First-principles data

crystal	symmetry	case	functional	remark	energy of formation [eV]
SrZrN2	R-3m	neutral Sr vacancy, 52-atom cell, from the pure elements	WC	doubtful: it includes the strain energy of another functional's geometry	4.51
W3RhB3	Cmcm	neutral B vacancy (next to 1 B), 42-atom cell, from the pure elements	r2SCAN meta-GGA	-	1.17
Sc6PtBi2	P31m	neutral Sc interstitial, 27-atom cell, from the pure elements	r2SCAN+SOC	doubtful: it includes the strain energy of another functional's geometry	2.53
TaCu₂Zn₃	#123	neutral Cu_Ta, vs. pure elements, 24 atoms/cell	DFT (PBEsol)	-	0.75
H6CoN2Cl2	Imma	neutral N-on-Cl antisite, 44-atom cell, from the pure elements	DFT (PBEsol)	-	2.49
SrSc₂TiO₆	#31	neutral V_O (site 1 of 4), vs. pure elements, 40 atoms/cell	SOGGA	doubtful: it includes the strain energy of another functional's geometry	5.46
Sn2Pt3S3Se7	P3m1	neutral Se vacancy (site 4 of 7), 45-atom cell, from the pure elements	HSE06 hybrid DFT	doubtful: it includes the strain energy of another functional's geometry	1.99
NbNi₅	#216	neutral Ni_Nb, supercell size: 24 atoms, chemical potential limit: Nb-rich	HSE06 hybrid DFT	doubtful: it includes the strain energy of another functional's geometry	0.49
Cu₂Cr₃SbSe₈	#166	neutral V_Se (next to 2 Cr, 1 Cu and 1 Sb), vs. pure elements, 28 atoms/cell	r2SCAN meta-GGA	-	2.01
CaY₂SnN	#123	neutral Nᵢ, vs. pure elements, 30 atoms/cell	DFT-LDA	doubtful: it includes the strain energy of another functional's geometry	-2.16
Ga3AlP4	I212121	neutral P vacancy (next to 4 Ga), 32-atom cell, from the pure elements	DFT-LDA	doubtful: it includes the strain energy of another functional's geometry	3.63
MgLaSi₂	#141	neutral Mg_Si (3-fold site), vs. pure elements, 32 atoms/cell	DFT (PBEsol)	-	1.08
Y₃AgGa₁₂	#123	neutral Ag_Y (site 1 of 2), vs. pure elements, 32 atoms/cell	r2SCAN+D3(BJ)-ATM	doubtful: it includes the strain energy of another functional's geometry	3.64
Ti2FeIr	Fm-3m	neutral Ir vacancy, 32-atom cell, from the pure elements	SevenNet-0 (machine-learned potential)	-	2.47
BaZrIr	P4/nmm	neutral Ba vacancy, 24-atom cell, from the pure elements	HSE06 hybrid DFT	doubtful: it includes the strain energy of another functional's geometry	1.39
GaAl₆BN₈	#216	neutral Gaᵢ, vs. pure elements, 32 atoms/cell	MACE-MPA-0 (machine-learned potential)	-	3.83
Zr₄PdAg	#123	neutral V_Zr (13-fold site), vs. pure elements, 24 atoms/cell	r2SCAN meta-GGA	-	3.14
Hf₆SiBi₂	#157	neutral V_Bi, vs. pure elements, 27 atoms/cell	r2SCAN meta-GGA	-	3.16
V₈Zn	#139	neutral Vac_V (next to 12 V and 2 Zn), supercell size: 27 atoms, chemical potential limit: Zn-rich	SOGGA11	doubtful: it includes the strain energy of another functional's geometry	1.73
Hf₃Rh₂NiGa₃	#157	neutral V_Rh, vs. pure elements, 27 atoms/cell	r2SCAN+SOC	doubtful: it includes the strain energy of another functional's geometry	2.73
Hg₂TeBr₃	#14	neutral Te_Hg (4-fold site), vs. pure elements, 24 atoms/cell	r2SCAN+D3(BJ)	-	1.42
Te₃Se₄	#12	neutral V_Te (site 2 of 2), supercell size: 35 atoms, chemical potential limit: Te-rich	rVV10	-	-0.10
BaPd₂Ag₄	#139	neutral V_Ag, vs. pure elements, 28 atoms/cell	HSE06 hybrid DFT	doubtful: it includes the strain energy of another functional's geometry	0.21
MgIrZn2O6	R3	neutral H interstitial, 40-atom cell, from the pure elements	r2SCAN meta-GGA	-	-1.22